Calculated properties

r²SCAN run on LiAgGeO2 (P21/c) finished: density = 5.46 g/cm³, energy above competing phases = 65 meV/atom, cohesive energy = 4.29 eV/atom, states at Fermi level = 0.07 per eV per atom